[HSE06 on r2SCAN geometries] a-InGaZnO4 model prepared by cooling at 270 K/ps, Ga atom (bonded to 5 O; 2.45 Å from the defect) at interstitial H (charge -1; as a hydroxyl; nearest metals Zn at 2.4 Å, Ga at 2.4 Å, Ga at 2.5 Å, In at 2.7 Å and Zn at 2.7 Å) (remark: such values missed their lab check; a learned potential made the glass; the structure isn't a minimum in HSE06; it may ionize in a larger cell; metals trap two of the electrons, and in HSE06 such forms are almost never as stable as charge +1): C_Q(⁷¹Ga) = 3.0 MHz